In_i in amorphous Cu50Zr50, geometry-optimized from the largest cavities, site average by RPBE on r2SCAN geometries (remark: not checked against measurements; a learned potential made the glass; some hops don't start from their lowest state; some hops end in hardly any well) => saddle-point solution energy of the lowest-barrier hop vs. bulk In 1.03 eV
Ni at the Σ13 (510)[001] symmetric tilt grain boundary in bcc Mo, one solute per 0.76 nm² of boundary area by DFT (PBEsol) (remark: the same calculation in r2SCAN missed its lab check) => segregation energy at the most stable site, relative to a substitutional site in bulk Mo (negative = favorable segregation) -1.54 eV
low-cristobalite SiO2(101) carrying 4.9 single silanol (≡Si–OH) sites per nm², etch step (*O)SiF3 + HCOOH(g) → *OH + SiF3(OCHO)(g) (HCOOH breaking the last Si-O back bond; once the site has reacted with 2 HF), supercell cross-section 1.63 nm² by r2SCAN+rVV10 (remark: the saddle covers only a later part of the step; the saddle may be that of another motion; charges from the smooth valence density) => QTAIM charge of the reacting Si atom in the transition state 3.27 e, QTAIM charge of the reacting H atom in the transition state 0.69 e
a-InGaO (In:Ga = 1:1), In atom (bonded to 5 O; to 6 O without the defect; 2.25 Å from the defect) at an O vacancy (charge 0; the missing O was bonded to 2 In and 1 Ga; nearest metals Ga at 1.6 Å, In at 2.0 Å, In at 2.3 Å, In at 3.6 Å and In at 3.7 Å) by HSE06 on r2SCAN geometries (remark: such values missed their lab check, which had only other elements; a learned potential made the glass) => ¹¹⁵In quadrupolar coupling constant C_Q -340 MHz